Simulation summary

Formula  Space group  Case  Method  Remark  Result
HfZrMo₄ intermetallic  F-43m, no. 216  W at the Hf position, substituted fraction x = 1/4  PBE  -  density of states within about 0.4 eV of the Fermi level 0.673 states/eV per atom
ThPd₄Al₈ intermetallic  I4/mmm, no. 139  Zn at the Pd position, Zn doping level: 25%  LDA  -  density of states within about 0.4 eV of the Fermi level 0.324 states/eV per atom
Hf₃CoRu₂B₃ (hafnium cobalt ruthenium boride)  Amm2, no. 38  -  r2SCAN  doubtful: the average over energy may be far from the value at the Fermi level itself, and can even change the other way  density of states within about 0.4 eV of the Fermi level 0.268 states/eV per atom
CaZn₂Sb₂ (calcium zinc antimonide)  P-3m1, no. 164  neutral Ca-site vacancy, 30-atom host supercell  PBEsol  -  density of states within about 0.4 eV of the Fermi level 0.197 states/eV per atom
HfTiN₂ (hafnium titanium nitride)  P2/m, no. 10  -  PBEsol  -  density of states within about 0.4 eV of the Fermi level 0.375 states/eV per atom
Al  Fm-3m  -  PBE  -  density of states within about 0.4 eV of the Fermi level 0.416 states/eV per atom
TaWS4  P-6m2  Sb substituting for W, 1 in 4  SCAN  doubtful  density of states within about 0.4 eV of the Fermi level 0.428 states/eV per atom
TaWMoS6  P3m1  Te substituting for S (site 4 of 6), 1 in 24  r2SCAN+D3(BJ)-ATM  -  density of states within about 0.4 eV of the Fermi level 0.239 states/eV per atom
CaCo₂As₂ (calcium cobalt arsenide)  I4/mmm, no. 139  Cu at the Co position, Cu doping level: 25%  r2SCAN  -  density of states within about 0.4 eV of the Fermi level 0.473 states/eV per atom; spin polarisation near the Fermi level -15.45 %; net spin moment of the cell 2.822 μB; largest spin moment on one atom 0.983 μB
Be2Si2As3P  Pm  Ga substituting for Si (next to 2 As and 2 P), 1 in 8  PBE  -  density of states within about 0.4 eV of the Fermi level 0.110 states/eV per atom
Hf₂CN  R-3m, no. 166  -  PBE  -  density of states within about 0.4 eV of the Fermi level 0.230 states/eV per atom
ZrHf2CN2  C2  -  PBEsol  -  density of states within about 0.4 eV of the Fermi level 0.252 states/eV per atom